{"formula": "LuCu5", "sg": "F-43m, #216", "case": "neutral Lu vacancy (V_Lu), periodic cell with 24 atoms", "xc": "r2SCAN", "average outward displacement of the defect's nearest neighbors [angstrom]": -0.036, "max. displacement of host atoms [angstrom]": 0.041}
{"formula": "C", "sg": "Fmmm, #69", "case": "two-dimensional crystal, N = 2 layers", "xc": "rVV10", "vacuum work function [eV]": 4.27, "measured": "C (graphene): work function 4.5 eV (monolayer, pristine, undoped)"}
{"formula": "BTaO4", "sg": "I41/amd, #141", "case": "Cd replacing B (Cd_B), 1 in every 6 substituted", "xc": "PBE", "remark": "doubtful: it includes the strain energy of another functional's geometry", "ΔE_sub [eV]": 9.33}
{"formula": "epsilon-Cu3Sn", "sg": "Pmmn", "case": "(100) surface, 4.2 Å film", "xc": "PBE+D3", "electronic DOS in a window of about ±0.2 eV centered on the Fermi energy [states/eV per atom]": 0.495}
{"formula": "In2AlAs2Sb", "sg": "P3m1, #156", "xc": "PBEsol", "remark": "without LO-TO splitting", "highest-frequency Γ mode without LO–TO splitting [1/cm]": 306}
{"formula": "zinc-blende GaP", "sg": "F-43m", "case": "(110) surface, 9.7 Å film", "xc": "HSE06", "calculated lowest direct band-gap energy E_dir [eV]": 2.411, "measured": "bulk GaP (F-43m): smallest direct gap 2.76 eV (300 K)"}
{"formula": "MgHgZnS3(11-20) slab", "sg": "P3m1, #156", "case": "film thickness 7.9 Å", "xc": "HSE06@PBE", "calculated energy band gap [eV]": 2.86}
{"formula": "SnGe2O6", "sg": "C2, #5", "xc": "PBE", "mean atomic volume [Å³/atom]": 21.6}
{"formula": "ordered In0.5Al0.5Sb(11-20) slab", "sg": "R3m, #160", "case": "film thickness 9.0 Å", "xc": "PBE", "remark": "doubtful: it includes the strain energy of another functional's geometry", "E_surf [J m⁻²]": 0.44}
{"formula": "ordered NbS0.5Se1.5", "sg": "P3m1, #156", "case": "neutral Nb vacancy (V_Nb) (next to 6 Se), 24-atom cell, μ_i = μ_i(pure element)", "xc": "PET-OMAD-S (machine-learned potential)", "remark": "doubtful: it includes the strain energy of another functional's geometry", "formation enthalpy [eV]": 4.77}
{"formula": "Al2SeS", "case": "sheet", "xc": "PBEsol", "IP [eV]": 6.04}
{"formula": "Ge2Si2N4SO", "sg": "Cm, #8", "xc": "HSE06+D3(BJ)", "calculated energy band gap [eV]": 4.84}
{"formula": "HfZr2N3", "sg": "P-3m1, #164", "xc": "PBEsol", "lattice constant a [angstrom]": 3.207, "lattice constant c [angstrom]": 7.858}
{"formula": "AgCuZn3", "sg": "P3m1", "case": "(11-20) surface, 4.2 Å film", "xc": "PET-OMAD-S (machine-learned potential)", "E_surf [J m⁻²]": 1.03}
{"formula": "1T-SnSe2", "case": "two-dimensional crystal, N = 3 layers", "xc": "PBE0@PBE", "calculated lowest direct band-gap energy E_dir [eV]": 2.205, "measured": "bulk SnSe2 (CdI2 type (C6), P-3m1): smallest direct gap 1.62 eV (direct transition, optical absorption)"}
{"formula": "TiGeSi", "sg": "C2/c, #15", "xc": "LDA (VWN)", "electronic DOS in a window of about ±0.2 eV centered on the Fermi energy [states/eV per atom]": 0.374}